First-principles data

In4GaP2As3(11-20) slab in R3m, rhombohedral, film thickness 4.2 Å by PBE+D3 -> electron affinity 3.59 eV
Li2In2Ta3NbN8 in C222, orthorhombic by PBEsol (remark: doubtful: the average over energy may be far from the value at the Fermi level itself, and can even change the other way) -> density of states within about 0.4 eV of the Fermi level 0.266 states/eV per atom